First-principles data

DD-RSH-CAM predicts that the S_O defect (1-fold site) in orthorhombic Bi₂O₅Si (#36) (sublattice concentration 1/20) has a calculated widest band gap in the vicinity of the Fermi level of 4.357 eV and a calculated HOMO-LUMO energy gap ΔEHL of 4.357 eV.
r2SCAN meta-GGA gives the Sb_Ru defect in Al₃Ru₂ (#139) (sublattice concentration 1/10) a substitutional energy of 3.63 eV.
r2SCAN meta-GGA predicts that the (100) surface of Zr3Al2 (P42/mnm) (3.8 Å film) has a work function Φ of 3.87 eV.
HSE06 hybrid DFT gives an AuCo₂Hf₂(101) slab (#127) (10.2 Å thick layer) a density of states within about 0.2 eV of the Fermi energy of 0.545 states/eV per atom.
r2SCAN meta-GGA predicts that a (110) film of MgZr2Pt (about 12 Å thick, with In for the outermost Mg) has a density of states within about 0.2 eV of the Fermi energy of 0.654 states/eV per atom.
r²SCAN+SOC predicts that an epsilon1-Cu₃Ge(001) slab (13.5 Å thick layer) has a density of states within about 0.2 eV of the Fermi energy of 0.285 states/eV per atom.
r2SCAN meta-GGA predicts that a B₆Sr(110) slab (#221) (8.9 Å thick layer) has an E_surf of 3.03 J/m^2.
DFT (PBEsol) gives the neutral Vac_Ge defect (next to 2 S and 4 Te) in Ge₃SSn₃Te₅ (#1) (24-atom supercell, referenced to the pure elements) an E_form of 0.30 eV.